Calculated properties

compound, system, theory, remark, bond distance R(N–C) [Å], bond distance R(N–Si) [Å], z coordinate relative to the highest non-hydrogen atom of the slab without adsorbate [Å]
α-cristobalite SiO2(101) with 4.9 single silanols per nm², "N atom (in C6H18N3Si; bonded to 2 C and Si; one of 2 alike) of the adsorbed product of the step O-H* + SiH(NMe2)3 → O-Si(NMe2)3* + H2, coverage 0.61 per nm²", r2SCAN+rVV10, the product may have lower forms, 1.45, 1.70, 2.5